## cubic AlAs in F-43m, #216, stretched equally in all directions within (110), thickness unconstrained
RPBE results
mean in-plane Cauchy stress at a biaxial strain of 12%: 10.7 GPa
mean in-plane Cauchy stress at a biaxial strain of 14%: 11.3 GPa
mean in-plane Cauchy stress at a biaxial strain of 16%: 11.5 GPa
mean in-plane Cauchy stress at a biaxial strain of 18%: 11.5 GPa
mean in-plane Cauchy stress at a biaxial strain of 20%: 11.2 GPa

## gaseous InBr3(C2H4), name: tribromo(ethylene)indium
binary-encounter-Bethe (BEB) theory on Hartree-Fock orbitals with an ωB97M-V threshold results
remark: this method missed its lab check
σ_max (total electron-impact ionization): 20.0 Å²

## H at an interstitial site in amorphous In-Si-Zn oxide (In:Si:Zn = 3:1:2 at. ratio)
r2SCAN + transition-state theory results
remark: a learned potential made the glass; the activation energy is too high, to judge by measurements on In-Ga-Zn oxides
std. dev. over samples of the defect's diffusion activation energy, q = +1, 100–400 °C: 0.11 eV

## layered hexagonal Al0.75Sc0.25N co-doped with 4.17 cat% Mg and 4.17 cat% Zr, held flat, fully relaxed, single Al32Sc12Zr2Mg2N48 SQS
r2SCAN+rVV10 results
mean net Bader charge of Al: 2.51 e
mean net Bader charge of Zr: 2.32 e
mean net Bader charge of Sc: 1.88 e
mean net Bader charge of Mg: 1.70 e
mean net Bader charge of N: -2.31 e

## cubic GaP in F-43m, #216, As_Ga at the Ga core of the 30° Shockley partial dislocation, Burgers vector 1/6⟨112⟩, line along ⟨110⟩, glide plane (111), core structure: glide set, with its core atoms paired along the line, one defect per 15.4 Å of line
DFT-r2SCAN results
remark: this method missed its lab check in Si
binding energy to the dislocation in charge state 0 (positive = attractive): 1.14 eV

## ordered Hf0.5Zr0.5O2 in Pc, #7, lanthanum on the zirconium site (La_Zr), polar orthorhombic phase, Hf and Zr in alternate (001) planes, charge +1, spin 1, about C1 symmetry, nucleus: Hf with 7 O at 2.02 to 2.27 Å, 8.31 Å from the atom with the most spin
PBEsol on HSE06 geometries results
remark: a lower, rearranged state exists; the defect's images may have set the spin's place; the isotropic part lacks core polarization
isotropic hyperfine coupling constant of ¹⁷⁷Hf: 4.41 MHz
¹⁷⁷Hf anisotropic hyperfine parameter b (A∥ = a + 2b): 2.60 MHz

## orthorhombic HfO2 in Pca2_1, #29, defect pair of titanium on the hafnium site and zirconium on the hafnium site (Ti_Hf–Zr_Hf), charge +1, spin 1/2, about C1 symmetry, nucleus: O with 1 Ti at 1.88 Å, 1 Hf at 2.22 Å and 1 Zr at 2.51 Å, 2.3 Å from the atom with the most spin
r2SCAN on HSE06 geometries results
remark: a lower, rearranged state exists; the electron may be partly the host's own; in a test radical the isotropic part was over 25% off the all-electron value
isotropic hyperfine interaction with the oxygen-17 nucleus: -56.1 MHz
axial component of the ¹⁷O hyperfine tensor, (A∥ − A_iso)/2: -53.8 MHz

## ZnF2(110) slab, ligand transfer F* + GaCl3 → Cl* + GaFCl2, which hands Cl to a top Zn atom (originally bonded to 5 F), 1.65 nm² supercell
rev-vdW-DF2//r2SCAN+rVV10 results
remark: not checked against measurements
E(most strongly bound state found) − E(separated reactants): -1.84 eV
ΔE_rxn from the most strongly bound state found to the separated products: 1.89 eV

## a-In-Zn-O (cation ratio In:Zn = 1:5), O atom (bonded to 1 In and 3 Zn; 3.14 Å from the defect) at an O vacancy holding two H (charge 0; as two H on metals; the missing O was bonded to 4 Zn; nearest metals Zn at 1.9 Å, Zn at 1.9 Å, Zn at 2.3 Å, Zn at 2.4 Å and Zn at 3.1 Å)
DFT-r2SCAN results
remark: such values missed their lab check; a learned potential made the glass
NQCC C_Q for ¹⁷O: 2.11 MHz
asymmetry ηQ of the quadrupole coupling tensor: 0.81

## *H2O + *Cl → *HCl + *OH on the mixed Al/Ru-terminated RuAl(110) surface
optB88-vdW//rev-vdW-DF2 results
remark: not checked against measurements
reaction energy at infinite separation of the adsorbed species: 0.68 eV

## the reaction Al(C2H5)Cl* → AlCl* + C2H5* on Al-terminated D023-ZrAl3(110)
rev-vdW-DF2 results
remark: this method puts whole depositions too far uphill
reaction energy at infinite separation of the adsorbed species: 0.40 eV

## a-In-Zn-O (cation ratio In:Zn = 1:3), Zn atom (bonded to 4 O at 1.90 to 2.03 Å), defect-free, melt-quenched sample 6
r2SCAN with semicore states results
remark: such values missed their lab check; a learned potential made the glass
zinc-67 quadrupolar coupling C_Q: 26.5 MHz